Calculated properties

triclinic C₁₄H₁₄O₃ [P-1]; r²SCAN+SOC; r2SCAN band gap with spin-orbit coupling: 2.22 eV
orthorhombic BiSbSe₃ [Pnma]; r²SCAN+SOC; r2SCAN band gap with spin-orbit coupling: 0.70 eV
rhombohedral HgCdO₂ [R-3m]; r²SCAN+SOC; r2SCAN band gap with spin-orbit coupling: 0.95 eV
triclinic C₁₃H₁₇NO₂Se [P-1]; r²SCAN+SOC; r2SCAN band gap with spin-orbit coupling: 2.18 eV
Cs2HfCl2F4 [C2/m]; r²SCAN+SOC; r2SCAN band gap with spin-orbit coupling: 6.19 eV
rhombohedral Na₃Ag₃As₂ [R-3m]; r²SCAN+SOC; r2SCAN band gap with spin-orbit coupling: 0.48 eV
C5H13NO [P21/c]; r²SCAN+SOC; r2SCAN band gap with spin-orbit coupling: 5.51 eV
rhombohedral KBi(SO₄)₂ [R32]; r²SCAN+SOC; r2SCAN band gap with spin-orbit coupling: 3.64 eV